Calculated properties

compound	symmetry	system	functional	remark	result	expt.
Y8Bi2TeS5	Immm	-	PBEsol	-	density of states within about 0.4 eV of the Fermi level 0.402 states/eV per atom; energy of mixing from Y4BiTe3 and Y4BiS3 in the Cmmm structure 74.82 meV/atom	-
WC-type tantalum(III) nitride	-	Al substituting for Ta, 1/18 substitution	r2SCAN	-	density of states within about 0.4 eV of the Fermi level 0.243 states/eV per atom	-
Hf5Si3	P63/mcm	-	PBEsol	-	density of states within about 0.4 eV of the Fermi level 0.477 states/eV per atom	-
TaPt3Se8	P-3m1	Cl substituting for Se (site 2 of 4), 1/24 substitution	HISS	-	density of states within about 0.4 eV of the Fermi level 0.268 states/eV per atom	-
famatinite Cu3SbS4	-	-	v2-sregTM	-	density of states within about 0.4 eV of the Fermi level 0.310 states/eV per atom	-
Sr2NiTaO6	I4/m	neutral Ta-on-Sr antisite, 40-atom cell	HSE06	-	density of states within about 0.4 eV of the Fermi level 0.099 states/eV per atom; spin polarisation near the Fermi level 97.50 %; net spin moment of the cell 7 μB; largest spin moment on one atom 1.623 μB	-
MgNi6Ga8	R-3	-	r2SCAN+rVV10	-	density of states within about 0.4 eV of the Fermi level 0.314 states/eV per atom	-
V3Te2	I4/mmm	-	r2SCAN	-	density of states within about 0.4 eV of the Fermi level 0.669 states/eV per atom	-
Ba2V2Ni2As3P	C2	-	r2SCAN	-	density of states within about 0.4 eV of the Fermi level 0.479 states/eV per atom; spin polarisation near the Fermi level 41.17 %; largest spin moment on one atom 1.541 μB; energy of mixing from BaVNiP2 and BaVNiAs2 in the I-4m2 structure 1.391 meV/atom	-
Ba2Pd4ZnAs3	P-4m2	-	HISS	-	density of states within about 0.4 eV of the Fermi level 0.358 states/eV per atom	-
dicopper tin trisulfide (Cu2SnS3)	Cm	-	r2SCAN	-	density of states within about 0.4 eV of the Fermi level 0.098 states/eV per atom	-
Ti5Sn4	P63/mcm	neutral Sn vacancy (9-fold site), 36 atoms/cell	HISS	-	density of states within about 0.4 eV of the Fermi level 0.583 states/eV per atom	-
Hf2CoSi2	C2/m	Bi substituting for Si (next to 3 Co, 5 Hf and 1 Si), 1 in 12	r2SCAN+SOC	-	density of states within about 0.4 eV of the Fermi level 0.544 states/eV per atom	-
URh2Si2	Fmmm	-	SOGGA	-	density of states within about 0.4 eV of the Fermi level 1.493 states/eV per atom; largest spin moment on one atom 1.676 μB	URh2Si2 (ThCr2Si2 type, I4/mmm): ordered moment 2 μB (for U)
ZrWC2	P3	vanadium substituting for Zr (6-fold site), 1/9 substitution	r2SCAN+SOC	-	density of states within about 0.4 eV of the Fermi level 0.384 states/eV per atom	-
YRh4NiGa2	P4/mmm	neutral Rh vacancy, 32 atoms/cell	LDA	-	density of states within about 0.4 eV of the Fermi level 0.839 states/eV per atom; spin polarisation near the Fermi level -20.62 %; net spin moment of the cell 3.185 μB; largest spin moment on one atom 0.490 μB	-
YAgAl	P31m	neutral Y vacancy, 54 atoms/cell	HSE06	-	density of states within about 0.4 eV of the Fermi level 0.459 states/eV per atom	-
V5Al4	I4/mmm	Ta substituting for vanadium (next to 6 Al and 6 V), 1/15 substitution	LDA	-	density of states within about 0.4 eV of the Fermi level 0.720 states/eV per atom	-
Au7Ag2	P-31m	Zn substituting for Au (next to 6 Ag and 6 Au), 1/21 substitution	HSE12	doubtful	density of states within about 0.4 eV of the Fermi level 0.241 states/eV per atom	-
TaCo2Al	Fm-3m	V substituting for Ta, 1 in 8	r2SCAN	-	density of states within about 0.4 eV of the Fermi level 0.229 states/eV per atom; spin polarisation near the Fermi level 96.81 %; net spin moment of the cell 16 μB; largest spin moment on one atom 1.173 μB	-
Mg2Fe3P	R-3m	-	r2SCAN	not the ground state	density of states within about 0.4 eV of the Fermi level 0.643 states/eV per atom; spin polarisation near the Fermi level -39.18 %; largest spin moment on one atom 2.277 μB	-
Ti3Ir2NiSi3	P-62m	-	r2SCAN+rVV10	-	density of states within about 0.4 eV of the Fermi level 0.649 states/eV per atom	-
Ti4Ir7Si6	Im-3m	-	PBEsol	-	density of states within about 0.4 eV of the Fermi level 0.692 states/eV per atom	-
ordered Ge0.4Si0.6C	-	P substituting for Si (site 2 of 3) in a sheet, 1/12 substitution	PBEsol	-	density of states within about 0.4 eV of the Fermi level 0.115 states/eV per atom	-